Calculated properties

Within DFT-r2SCAN, Al2Te2O7 (C2/c) is found to have a VB1–VB2 splitting of 0.27 eV.
Within r2SCAN+rVV10, triclinic C13H12HgN8 (P-1) is found to have a VB1–VB2 splitting of 0.00 eV.
Within r2SCAN+rVV10, orthorhombic RbSbSr (Pnma) is found to have a VB1–VB2 splitting of 0.00 eV.
monoclinic OSi2Sr6 (P21/c) was studied in DFT-r2SCAN, where its VB1–VB2 splitting equals 0.00 eV.
cubic BaBiO6SrY (F-43m) was studied in DFT-r2SCAN, where its VB1–VB2 splitting equals 0.00 eV.
alpha-LiNOSi was studied in DFT-r2SCAN, where its VB1–VB2 splitting equals 0.00 eV.
Within r2SCAN+rVV10, Cs2CeI4Br2 (C2/m) is found to have a VB1–VB2 splitting of 0.19 eV.
Er2Te4SO14 (P-1) was studied in DFT-r2SCAN, where its VB1–VB2 splitting equals 0.01 eV.
rhombohedral AtFrO6Sr2 (R3) was studied in DFT-r2SCAN, where its VB1–VB2 splitting equals 0.01 eV.
Ba4ZrTi3O12 (R-3m) was studied in DFT-r2SCAN, where its VB1–VB2 splitting equals 0.10 eV.
monoclinic CsH6Rb5 (C2/m) was studied in r2SCAN+rVV10, where its VB1–VB2 splitting equals 0.08 eV.
rhombohedral C2CsInO6 (R-3) was studied in DFT-r2SCAN, where its VB1–VB2 splitting equals 0.01 eV.